Simulation summary

Task: estimate the r²SCAN with spin-orbit coupling, by independent particles and with the shift to HSE06's gap, where absorption reaches 1 per μm result for InAlS₂ (space group P3m1, trigonal) (gap: HSE06, wavelength: 589, thickness: 500) (remark: by direct transitions alone, 0.34 eV above the indirect gap).
Answer: absorption onset (α = 1 μm⁻¹) with SOC 1.71 eV

Task: estimate the Boltzmann equation in PBEsol result for MgHg₂Se₃ (space group Imm2, orthorhombic) (temperature: 300).
Answer: PBEsol-BTE average phonon linewidth normalized by frequency at 300 K 5.20 % and κ_C/(κ_P + κ_C) at T = 300 K (PBEsol phonon BTE) 8.09 %

Q: What does r²SCAN+rVV10 give for K2Cu2ThS4 (space group C2/m)?
A: The density is 4.60 g/cm3, the decomposition energy ΔE_d (compound minus competing phases) is 0 meV per atom and the cohesive energy (E_coh) is 4.62 eV per atom.

Q: What does r²SCAN give for CaCu5-type YNi₅?
A: The magnetization M is 0.32 μ_B/atom.

Q: What does HSE give for monoclinic yttria (space group C2/m, monoclinic)?
A: The highest principal lattice thermal conductivity at 300 K from the Peierls–Boltzmann equation with the HSE06 hybrid functional is 5.29 W m-1 K-1.

Q: What does r²SCAN give for Pd₅Al₆ (space group Immm, orthorhombic)?
A: The proportion of the positive part of the thermal expansion coefficient α at 300 K cancelled by phonons with Grüneisen parameter γ < 0, from the r2SCAN functional is 0.00 %, the fully quasi-harmonic mean linear thermal expansivity at T = 300 K computed with r2SCAN is 13.3 ppm/K and the r2SCAN mismatch in average coefficient of linear thermal expansion at 300 K against a target of 21 × 10⁻⁶/K is 8.7 ppm/K.

Task: estimate the r²SCAN+rVV10 result for double perovskite Ba₂NiMoO₆.
Answer: compression modulus 150 GPa

Q: What does r²SCAN give for YCuSn₂ (space group P4/nmm, tetragonal)?
A: The theoretical bandgap is 0.00 eV.